{"compound": "Sc2InY2N5", "space_group": "I4mm", "method": "DFT (PBEsol)", "remark": "without LO-TO splitting", "highest optical phonon frequency at Γ [cm^-1]": 627}
{"compound": "Pd1 Pt1 Si2", "space_group": "Pmc21, orthorhombic", "system": "on the lattice of CoPtSi2", "method": "r2SCAN+rVV10", "near-Fermi-level density of states (DOS, window half-width ≈ 0.2 eV) [states/eV per atom]": 0.238}